Simulation summary

r2SCAN on r2SCAN+rVV10 geometries gives a surface Co atom (bonded to H and 7 Si; 0.5 Å below the adsorbate-free surface's top heavy atom) beside reacted SiHMe3 (split into C3H9Si (on Co) and H (on Co and Si)) on Si-terminated bare CoSi<sub>2</sub>(111) surface (outermost trilayer Si-Co-Si) (adsorbed at a surface density of 0.91 × 10¹⁴ per cm²) (remark: other products may be lower) a Bader charge on Co in the ground state of -0.91 e and a Bader charge on Co in the core-hole state, including the charge of the hole of -0.65 e.
r2SCAN on r2SCAN+rVV10 geometries gives a surface Co atom (bonded to H and 9 Co; level with the adsorbate-free surface's top heavy atom; one of 3 alike) beside reacted SiH2I2 (split into SiH (on Co), H (on Co) and 2 × I (on Co)) on clean Co(0001) surface (adsorbed at a surface density of 1.19 × 10¹⁴ per cm²) (remark: other products may be lower) a Bader charge on Co in the ground state of 0.11 e, a Bader charge on Co in the core-hole state, including the charge of the hole of -0.02 e, a local spin magnetic moment on Co in the ground state of 1.85 μ_B, a spin moment on the cobalt atom in the core-hole final state of 0.47 μ_B and a spread of the Co 2p3/2 initial-state shifts across like atoms (highest minus lowest) of 0.05 eV.